BEEF-vdW gives Ti4AsN2S (P-6m2) a mean atomic volume of 13 Å3/atom.